Calculated properties

formula  symmetry  case  method  remark  result
tetragonal Br4 Si1  I-42m, tetragonal  at 1 GPa  evGW@r²SCAN  -  calculated direct gap E_g,dir 7.849 eV
cubic ordered RbCl0.25Br0.75  Pm-3m, cubic  -1.2% uniaxial strain parallel to [110]  HSE06  -  calculated direct gap E_g,dir 5.517 eV; strain energy E_s 0.265 meV/atom; tension-positive uniaxial stress -0.171 GPa
monoclinic Mo1 Na2 O2 Se2  C2/c, monoclinic  -  HSE06  doubtful: it relaxed to a cell whose proportions differ from the given one's by over 8%  calculated direct gap E_g,dir 2.468 eV; directionally averaged hole effective mass (harmonic mean) 1.463 mₑ; Hill-averaged shear modulus G_H 7.51 GPa; E_VRH 19.71 GPa; polycrystalline Poisson's ratio ν (Hill average) 0.311; longitudinal wave velocity of the polycrystalline aggregate 2.882 km s⁻¹
monoclinic Br2 Ca1 Cl4 Sb1 Tl1  C2, monoclinic  +3% [001] uniaxial strain, lateral dimensions fixed  revTPSS  -  calculated direct gap E_g,dir 3.271 eV